YPd2In [Fm-3m] by r²SCAN+rVV10 -> formation energy -0.87 eV per atom
CdGaSSb [#25] by DFT-r2SCAN -> formation energy -0.36 eV per atom
CaNiGe2O6 [C2/c] by r²SCAN+U -> formation energy -2.16 eV per atom
CaMg3Si4O12 [C2] by DFT-r2SCAN -> formation energy -3.12 eV per atom
AsCdCrO$_5$ [#15] by r²SCAN+U -> formation energy -1.75 eV per atom
AlGaMn [#38] by DFT-r2SCAN -> formation energy -0.17 eV per atom
LiZnP [F-43m] by DFT-r2SCAN -> formation energy -0.52 eV per atom
H$_8$Mg$_5$O$_9$ [#164] by r²SCAN+rVV10 -> formation energy -2.00 eV per atom